formula & symmetry & system & functional & result \\
\hline
Cs$_{4}$BiCu$_{6}$SbF$_{22}$ & Cm & - & HSE & density 4.59 g/cm³; energy above competing phases 17 meV/atom \\
CuMgFeO$_{3}$ & Cc & - & r2SCAN+U & density 4.43 g/cm³ \\
Cu$_{3}$NiO$_{4}$ & P-1 & - & r2SCAN+U & density 6.52 g/cm³; energy above competing phases 39 meV/atom \\
CuInZrTe$_{4}$ & Pm & - & r2SCAN+rVV10 & density 6.13 g/cm³; cohesive energy 3.83 eV/atom; states at Fermi level 0.022 per eV per atom \\
ThFe$_{3}$Co$_{2}$ & P6/mmm & - & r2SCAN+rVV10 & density 9.63 g/cm³; energy above competing phases 127 meV/atom; cohesive energy 5.22 eV/atom; states at Fermi level 0.71 per eV per atom \\
Te2S & C2 & - & r2SCAN+rVV10 & density 5.21 g/cm³; energy above competing phases 31 meV/atom; cohesive energy 2.66 eV/atom \\
Al$_{2}$WO$_{6}$ & P-31m & - & r2SCAN+U & density 6.62 g/cm³; energy above competing phases 27 meV/atom \\
ScAlTiO$_{5}$ & P-1 & - & r²SCAN & density 3.68 g/cm³; energy above competing phases 48 meV/atom; cohesive energy 6.75 eV/atom \\
Y10TiB16O3 & P-3m1 & - & GGA-PBEsol & density 5.45 g/cm³; energy above competing phases 23 meV/atom; states at Fermi level 0.33 per eV per atom \\
Cs$_{2}$NaAlBi$_{2}$ & Ibam & - & r²SCAN & density 5.13 g/cm³; energy above competing phases -61 meV/atom; cohesive energy 2.30 eV/atom \\
CoPt$_{2}$IrTe$_{6}$ & P2/m & spin-paired calculation & r2SCAN+rVV10 & density 10.01 g/cm³; cohesive energy 4.27 eV/atom; states at Fermi level 0.449 per eV per atom \\
Ti$_{7}$Si & Im-3m & - & r²SCAN & density 4.52 g/cm³; energy above competing phases 115 meV/atom; cohesive energy 4.84 eV/atom; states at Fermi level 0.80 per eV per atom \\
Ti$_{5}$Mn$_{2}$In$_{3}$ & P4/mmm & - & r²SCAN & density 6.69 g/cm³; energy above competing phases 13 meV/atom; cohesive energy 3.91 eV/atom; states at Fermi level 0.55 per eV per atom \\
InCr$_{2}$BS$_{6}$ & P-1 & - & r2SCAN+rVV10 & density 3.70 g/cm³; energy above competing phases 59 meV/atom; cohesive energy 4.27 eV/atom \\
CoSnO$_{3}$ & R3c & - & r²SCAN & density 6.69 g/cm³; energy above competing phases 66 meV/atom; cohesive energy 4.83 eV/atom \\
SrScZrN$_{3}$ & C2/c & - & r²SCAN & density 4.88 g/cm³; energy above competing phases 40 meV/atom; cohesive energy 6.04 eV/atom \\
Sr3O2 & Cmcm & - & r²SCAN & density 3.80 g/cm³; energy above competing phases 22 meV/atom; cohesive energy 4.57 eV/atom; states at Fermi level 0.27 per eV per atom \\
LiAl(SO$_{3}$)$_{2}$·10H$_{2}$O & P1 & - & r2SCAN+rVV10 & density 1.99 g/cm³; energy above competing phases 51 meV/atom; cohesive energy 3.88 eV/atom \\
Cs$_{3}$SbTe$_{4}$ & I-43m & - & r2SCAN+rVV10 & density 4.60 g/cm³; energy above competing phases 37 meV/atom; cohesive energy 2.73 eV/atom \\
NbV$_{2}$O$_{7}$ & Pa-3 & - & r²SCAN & density 3.05 g/cm³; energy above competing phases 34 meV/atom; cohesive energy 6.23 eV/atom; states at Fermi level 0.36 per eV per atom \\
ZnGaN$_{2}$ & P3m1 & spin-paired calculation & r²SCAN & density 5.57 g/cm³; cohesive energy 3.77 eV/atom; states at Fermi level 0.055 per eV per atom \\
V$_{5}$Mn$_{2}$Zn$_{3}$ & C2/m & spin-paired calculation & r²SCAN & density 7.34 g/cm³; cohesive energy 3.33 eV/atom; states at Fermi level 0.78 per eV per atom \\
LiCo(SCN)$_{4}$ & P2/m & - & r2SCAN+rVV10 & density 2.30 g/cm³; cohesive energy 4.89 eV/atom \\
Ti$_{2}$MnNiSi$_{2}$ & Pmn2$_{1}$ & - & r2SCAN+rVV10 & density 5.49 g/cm³; energy above competing phases 26 meV/atom; cohesive energy 5.40 eV/atom; states at Fermi level 0.47 per eV per atom \\